Computed values

| formula | case | method | remark | result |
|---|---|---|---|---|
| V_O near the interface of orthorhombic HfO2 with its (100) face on amorphous SiO2 | 1.8 Å into the orthorhombic HfO2 from interface 1, total charge 0, reaction: the O vacancy + H2 → 2 H on its cations | RPBE + transition-state theory with a kT/h prefactor | one path at one site in one model; an end point may not be fully relaxed; more than one step, with one saddle converged; not checked against measurements | log10 of the forward rate constant (s⁻¹) from the ZPE-corrected barrier at 125 °C 6.0; log10 of the forward rate constant (s⁻¹) from the ZPE-corrected barrier at 400 °C 9.1 |
| O vacancy close to the interface of polar 4H-SiC surfaces with nitrided SiO2 | 2.3 Å into the amorphous SiO2 from interface 1, the Si face, (0001), of 4H-SiC against nitrided SiO2, total charge 0, reaction: among the atoms of Si-Si + HF, a step that breaks Si-Si and F-H and forms Si-H, Si-H and Si-F | RPBE + transition-state theory with a kT/h prefactor | one path at one site in one model; a more direct path may be much lower; not checked against measurements | log10 of the forward rate constant (s⁻¹) from the ZPE-corrected barrier at 125 °C -7.5; log10 of the forward rate constant (s⁻¹) from the ZPE-corrected barrier at 400 °C 1.0; zero-point-corrected log10 of the reverse reaction rate in s⁻¹ at 125 °C -1.7; zero-point-corrected log10 of the reverse reaction rate in s⁻¹ at 400 °C 4.5 |
| N dangling bond with three Ga back bonds close to the interface of Al2O3 on (0001) GaN | 1.0 Å into the GaN from interface 2, the N face, (000-1), of GaN against Al2O3, total charge 0, reaction: N-H → bare N + H on a nearby anion | RPBE + transition-state theory with a kT/h prefactor | one path at one site in one model; not checked against measurements | log10 of the forward rate constant (s⁻¹) from the ZPE-corrected barrier at 125 °C -5.6; log10 of the forward rate constant (s⁻¹) from the ZPE-corrected barrier at 400 °C 2.2 |
| interface model 3 of SiO2 on Si(001) | Si dangling bond (backed by three Si, a centre of the Pb family) near the interface, 0.9 Å into the Si from interface 1, total charge 0, reaction: Si-H + H′2 → Si-H′ + HH′ | r2SCAN+rVV10 + transition-state theory with a kT/h prefactor | one path at one site in one model; the same calculation in HSE06 missed its lab check | log10 of the forward rate constant (s⁻¹) from the ZPE-corrected barrier at 125 °C -19.0; log10 of the forward rate constant (s⁻¹) from the ZPE-corrected barrier at 400 °C -5.7; zero-point-corrected log10 of the reverse reaction rate in s⁻¹ at 125 °C -17.3; zero-point-corrected log10 of the reverse reaction rate in s⁻¹ at 400 °C -4.7 |
| •Ga≡N3 defect near the interface of Si3N4 on polar-face Al0.25Ga0.75N | 0.6 Å into the Al0.25Ga0.75N from interface 1, the metal face, (0001), of Al0.25Ga0.75N against Si3N4, total charge 0, reaction: Ga-H → bare Ga + H on a nearby anion | HSE06 + transition-state theory with a kT/h prefactor | one path at one site in one model; a route with other bond changes is lower; not checked against measurements | log10 of the forward rate constant (s⁻¹) from the ZPE-corrected barrier at 125 °C -20.0; log10 of the forward rate constant (s⁻¹) from the ZPE-corrected barrier at 400 °C -6.3 |
| regular Ge-O bond near the interface of HfO2 on Ge(001) | 0.0 Å into the Ge from interface 1, the upper (001) face of Ge against HfO2, total charge 0, reaction: Ge-O + H2 → Ge-H + H-O | RPBE + transition-state theory with a kT/h prefactor | one path at one site in one model; the bonds that change differ from those named; an end point may not be fully relaxed; not checked against measurements | log10 of the forward rate constant (s⁻¹) from the ZPE-corrected barrier at 125 °C -6.4; log10 of the forward rate constant (s⁻¹) from the ZPE-corrected barrier at 400 °C 1.7; zero-point-corrected log10 of the reverse reaction rate in s⁻¹ at 125 °C -4.2; zero-point-corrected log10 of the reverse reaction rate in s⁻¹ at 400 °C 3.0 |
| O dangling bond on an O with a single Si neighbor near the interface of amorphous SiO2 on single-layer MoS2 | 2.4 Å into the amorphous SiO2 from interface 2, total charge 0, reaction: O-H → bare O + H on a nearby anion | HISS + transition-state theory with a kT/h prefactor | one path at one site in one model; an end point may not be fully relaxed; not checked against measurements | log10 of the forward rate constant (s⁻¹) from the ZPE-corrected barrier at 125 °C -18.9; log10 of the forward rate constant (s⁻¹) from the ZPE-corrected barrier at 400 °C -5.7 |
| a Si dangling bond (backed by three O) near the interface of SiO2 on Si0.75Ge0.25(110) strained to Si | 4.3 Å into the amorphous SiO2 from interface 2, total charge 0, reaction: Si-H + H′2 → Si-H′ + HH′ | HISS + transition-state theory with a kT/h prefactor | one path at one site in one model; the same calculation in HSE06 missed its lab check | log10 of the forward rate constant (s⁻¹) from the ZPE-corrected barrier at 125 °C -21.9; log10 of the forward rate constant (s⁻¹) from the ZPE-corrected barrier at 400 °C -7.4; zero-point-corrected log10 of the reverse reaction rate in s⁻¹ at 125 °C -20.6; zero-point-corrected log10 of the reverse reaction rate in s⁻¹ at 400 °C -6.7 |
| a Si dangling bond (backed by two Si and one O) near the interface of HfSiO4 on Si(001) | 0.6 Å into the Si from interface 2, the lower (001) face of Si against HfSiO4, total charge 0, reaction: Si-H → H in one of that atom's back bonds | r2SCAN + transition-state theory with a kT/h prefactor | one path at one site in one model; the same calculation in HSE06 missed its lab check | log10 of the forward rate constant (s⁻¹) from the ZPE-corrected barrier at 125 °C -12.0; log10 of the forward rate constant (s⁻¹) from the ZPE-corrected barrier at 400 °C -1.6 |
| •Ge≡Ge3 defect near the GeO2/Ge(111) interface | 1.0 Å into the Ge from interface 1, total charge 0, reaction: Ge• + H2 → Ge-H + H | HSE06 + transition-state theory with a kT/h prefactor | one path at one site in one model; the released atom ends up bonded, not free; may include a change elsewhere in the stack; the reactants have a lower arrangement; not checked against measurements | log10 of the forward rate constant (s⁻¹) from the ZPE-corrected barrier at 125 °C 1.2; log10 of the forward rate constant (s⁻¹) from the ZPE-corrected barrier at 400 °C 6.2 |
| O vacancy in the interfacial region between Al2O3 and the In-terminated InP(001) substrate | 0.1 Å into the amorphous Al2O3 from interface 1, the upper cation-terminated (001) face of InP against Al2O3, total charge 0, reaction: the O vacancy + H2 → 2 H on its cations | HISS + transition-state theory with a kT/h prefactor | one path at one site in one model; not checked against measurements | log10 of the forward rate constant (s⁻¹) from the ZPE-corrected barrier at 125 °C 1.1; log10 of the forward rate constant (s⁻¹) from the ZPE-corrected barrier at 400 °C 6.2 |
| vacant O site near the boundary between non-crystalline Al2O3 and non-crystalline SiO2 | 5.2 Å into the amorphous Al2O3 from interface 1, total charge +2, reaction: H in the O vacancy + H on a nearby anion → the vacancy + H2 | r2SCAN + transition-state theory with a kT/h prefactor | one path at one site in one model; an end point may not be fully relaxed; may include a change elsewhere in the stack; not checked against measurements | log10 of the forward rate constant (s⁻¹) from the ZPE-corrected barrier at 125 °C 7.7; log10 of the forward rate constant (s⁻¹) from the ZPE-corrected barrier at 400 °C 10.0; zero-point-corrected log10 of the reverse reaction rate in s⁻¹ at 125 °C -4.0; zero-point-corrected log10 of the reverse reaction rate in s⁻¹ at 400 °C 3.1 |
| an O vacancy near the interface of SiO2 on Si0.5Ge0.5(001) strained to Si | 0.9 Å into the Si0.5Ge0.5 from interface 1, total charge 0, reaction: Si-Si + HCl → Si-Cl + H-Si | HSE06 + transition-state theory with a kT/h prefactor | one path at one site in one model; not checked against measurements | log10 of the forward rate constant (s⁻¹) from the ZPE-corrected barrier at 125 °C 6.1; log10 of the forward rate constant (s⁻¹) from the ZPE-corrected barrier at 400 °C 9.1; zero-point-corrected log10 of the reverse reaction rate in s⁻¹ at 125 °C -10.4; zero-point-corrected log10 of the reverse reaction rate in s⁻¹ at 400 °C -0.6 |
| O dangling bond on an O with a single Al neighbor near the interface of amorphous Al2O3 on single-layer WSe2 | 1.1 Å into the amorphous Al2O3 from interface 2, total charge 0, reaction: O-H + H′2 → O-H′ + HH′ | RPBE + transition-state theory with a kT/h prefactor | one path at one site in one model; not checked against measurements | log10 of the forward rate constant (s⁻¹) from the ZPE-corrected barrier at 125 °C -11.0; log10 of the forward rate constant (s⁻¹) from the ZPE-corrected barrier at 400 °C -1.0; zero-point-corrected log10 of the reverse reaction rate in s⁻¹ at 125 °C -10.9; zero-point-corrected log10 of the reverse reaction rate in s⁻¹ at 400 °C -0.9 |
| near-interface O vacancy in Al2O3/Si(001) | 0.5 Å into the amorphous Al2O3 from interface 2, the lower (001) face of Si against Al2O3, total charge +1, reaction: H in the O vacancy → the vacancy + H on a nearby anion | HSE06 + transition-state theory with a kT/h prefactor | one path at one site in one model; not checked against measurements | log10 of the forward rate constant (s⁻¹) from the ZPE-corrected barrier at 125 °C -5.2; log10 of the forward rate constant (s⁻¹) from the ZPE-corrected barrier at 400 °C 2.4 |